Calculated properties

* C (Fd-3m), Co on C's site, charge +1: HSE06 (remark: from a small supercell, whose images affect the defect strongly) direction-independent on-site spring constant k of cobalt 40.7 eV/Å²
* 3C-carborundum (F-43m), cobalt substitutional on carbon, charge +1, Co relaxed off the site, like an interstitial beside a vacancy: r2SCAN smallest eigenvalue of the on-site force-constant matrix of Co 10.9 eV/Å², on-site force constant of Co along the intermediate principal axis 23.0 eV/Å², on-site IFC of Co (stiffest axis) 23.0 eV/Å²
* cubic BAs (F-43m), Co on B's site, charge -1, 3 unpaired electrons: HSE06 (remark: its small supercell probably lowers the symmetry; from a small supercell, whose images affect the defect strongly) direction-independent on-site spring constant k of cobalt 18.1 eV/Å²